{"compound": "Sc₄SSe₅", "space_group": "C2/m", "system": "bromine substitutional on selenium (site 1 of 3), substituted fraction x = 1/15", "method": "HSE12s", "electronic density of states near the Fermi level (within about 0.4 eV) [states/eV per atom]": 0.066}
{"compound": "intermetallic HfAu₄", "space_group": "Fmmm", "method": "PET-MAD-S 1.6 (machine-learned potential)", "volume [Å³/atom]": 18.3}
{"compound": "calcium rhodium cobalt phosphide (CaRhCoP₂)", "space_group": "I4̄m2", "system": "neutral phosphorus-on-rhodium antisite, 25-site supercell, all Δμ = 0 relative to the elemental phases", "method": "HSE06 hybrid DFT", "remark": "doubtful: it includes the strain energy of another functional's geometry", "formation enthalpy [eV]": 3.48}
{"compound": "intermetallic Rh₄PtAl₅", "space_group": "P4/mmm", "system": "neutral vacancy on the aluminum sublattice (site 3 of 3), 40-site supercell, all Δμ = 0 relative to the elemental phases", "method": "optPBE-vdW", "remark": "doubtful: it includes the strain energy of another functional's geometry", "formation enthalpy [eV]": 2.12}
{"compound": "2H-gallium monoarsenide", "system": "palladium substitutional on gallium, substituted fraction x = 1/18", "method": "r2SCAN meta-GGA", "energy of substitution [eV]": 1.90}
{"compound": "Ag4CuNiAl2Te8", "space_group": "C2", "method": "SOGGA", "remark": "doubtful: it includes the strain energy of another functional's geometry", "ΔEf [eV/atom]": -0.06}
{"compound": "intermetallic Sc₂NiZn₃", "space_group": "R3̄m", "system": "neutral scandium-on-zinc antisite, 24-site supercell, all Δμ = 0 relative to the elemental phases", "method": "WC", "remark": "doubtful: it includes the strain energy of another functional's geometry", "formation enthalpy [eV]": 0.64}
{"compound": "SnCd₂Cu₄SiS₂Se₆", "space_group": "Cm", "method": "r2SCAN meta-GGA", "calculated energy gap [eV]": 0.41}
{"compound": "barium strontium aluminum oxide (BaSrAl₄O₈)", "space_group": "P1", "method": "DFT-LDA", "remark": "doubtful", "orientationally averaged effective hole mass (harmonic average) [mₑ]": 5.127}
{"compound": "intermetallic FePd₃", "space_group": "I4/mmm", "system": "neutral vacancy on the iron sublattice, supercell size: 32 atoms, chemical potential limit: Fe-rich", "method": "r2SCAN meta-GGA", "remark": "doubtful: it includes the strain energy of another functional's geometry", "formation enthalpy [eV]": 1.84}
{"compound": "tantalum tin sulfide (TaSn₃S₈)", "space_group": "P2/m", "system": "neutral vacancy on the sulfur sublattice (site 4 of 4), 24-site supercell, all Δμ = 0 relative to the elemental phases", "method": "HSE06+D3(BJ)", "remark": "doubtful: it includes the strain energy of another functional's geometry", "formation enthalpy [eV]": 2.60}
{"compound": "zirconium niobium nitride (ZrNb₃N₄)", "space_group": "P6̄m2", "method": "SevenNet-0 (machine-learned potential)", "remark": "without LO-TO splitting", "ω_max(Γ) [cm^-1]": 594}
{"compound": "W₃Ta₃S₆SbTe₅", "space_group": "Cm", "system": "two solute atoms far from each other", "method": "r2SCAN+rVV10+SOC", "remark": "doubtful: it includes the strain energy of another functional's geometry", "pair interaction energy E_int (negative values indicate attraction) [eV]": -0.124}
{"compound": "tantalum molybdenum nitride (TaMoN)", "space_group": "P4/nmm", "system": "arsenic substitutional on nitrogen, doped with 25% arsenic", "method": "DFT (PBEsol)", "electronic density of states near the Fermi level (within about 0.4 eV) [states/eV per atom]": 0.429}
{"compound": "BiSb₃Se₄Te₂", "space_group": "Cm", "method": "r2SCAN+D3(BJ)-ATM", "ΔEf [eV/atom]": -0.23}
{"compound": "lanthanum iridium oxide (La₄IrO₇)", "space_group": "C2/m", "system": "barium substitutional on lanthanum (8-fold site), substituted fraction x = 1/12", "method": "r2SCAN+SOC", "electronic density of states near the Fermi level (within about 0.4 eV) [states/eV per atom]": 0.264}